DFT results

HISS run on interstitial H atom near the interface of Al0.5Ga0.5N strained in-plane to GaN(0001), site in GaN, distance to interface 1 = 5.3 Å, GaN(0001) of Ga polarity next to Al0.5Ga0.5N, q = +1: bound to 1 N, q = -1: bound to 3 Ga (remark: one site in one model; a metastable level in HSE06; the same calculation in HSE06 missed its lab check) finished: E(0/-1) − E_V, with E_V of GaN = 2.43 eV
HISS run on O vacancy plus H close to the interface between Al2O3 and the (0001) face of GaN, interface 2 between GaN (N face, (000-1)) and amorphous Al2O3, 1.1 Å into the Al2O3 (remark: one site in one model; a metastable level in HSE06; the passivant doesn't stay bonded at the defect; includes a wider rearrangement of the stack; its depth differs with its charge; the same calculation in HSE06 missed its lab check) finished: E(+2/+1) − E_V, with E_V of GaN = 0.79 eV, E(0/-1) − E_V, with E_V of GaN = 3.68 eV